1. cesium manganese cadmium bromide (Cs2MnCdBr6) (P-6m2), 2/2 SL: DFT (r2SCAN) (remark: not the ground state) net magnetic moment μ 0.50 Bohr magnetons per atom